Crystal & Theory & Remark & Result \\
\hline
the reaction Al(CH3CH(CH2)CH3)3* + ScI3* → Al(CH3CH(CH2)CH3)3I* + ScI2* on Al/Sc-terminated Al3Sc(111) & harmonic transition-state theory on optB88-vdW//rev-vdW-DF2 & the same calculation in rev-vdW-DF2 missed its lab check on barriers; an adsorbate has partly split; no saddle, and the path may rise further & log10 of the reverse rate constant in s⁻¹ at 300 °C, per site at unit coverages 13.1 \\
the gas-phase reaction BiMe2(iPr) → BiMe2 + iPr & ωB97M-V//PBE0-D3(BJ) & not checked against measurements & DH_298 (bond dissociation enthalpy) 186.7 kJ/mol; ΔG (298 K, 1 bar) 131 kJ/mol; ΔG (500 K, 1 bar) 92 kJ/mol; ΔG (700 K, 1 bar) 54 kJ/mol \\